Simulation summary

ZnSiSb₂ [I4̄2d] by r2SCAN+rVV10 => shear modulus μ 35 GPa, tensile modulus 88 GPa
Cu₂BaGeSe₄ [P3₁21] by r2SCAN+rVV10 => shear modulus μ 27 GPa, tensile modulus 70 GPa
Ca3MgTe4 [Cmmm] by r2SCAN+rVV10 => shear modulus μ 28 GPa, tensile modulus 69 GPa
DySF [P4/nmm] by r2SCAN+rVV10 => shear modulus μ 67 GPa, tensile modulus 171 GPa
ordered Cd₀.₈Zn₀.₂S [Cmc2₁] by r2SCAN+rVV10 => shear modulus μ 19 GPa, tensile modulus 51 GPa
Na3NbO4 [Pmn21] by r2SCAN+U => shear modulus μ 16 GPa, tensile modulus 44 GPa
Sc5S7 [C2/m] by r2SCAN => shear modulus μ 47 GPa, tensile modulus 121 GPa
NaCl-type ZrSe by r2SCAN+rVV10 => shear modulus μ 40 GPa, tensile modulus 107 GPa
Bi₂BaCs [Pmmm] by r2SCAN => shear modulus μ 9 GPa, tensile modulus 23 GPa
Fe5B2 [Cmmm] by r2SCAN => shear modulus μ 123 GPa, tensile modulus 309 GPa
Al₄Co₂Mn [P4/mmm] by r2SCAN => shear modulus μ 89 GPa, tensile modulus 216 GPa
Ti₃Pb₂O₈ [Cm] by r2SCAN => shear modulus μ 53 GPa, tensile modulus 139 GPa